| compound | space group | method | volume [Å3/atom] |
|---|---|---|---|
| YCoGe<sub>2</sub> | Cmcm, No. 63 | r2SCAN meta-GGA | 17.5 |
| ZrIn<sub>3</sub> | I4/mmm, No. 139 | r2SCAN meta-GGA | 22.4 |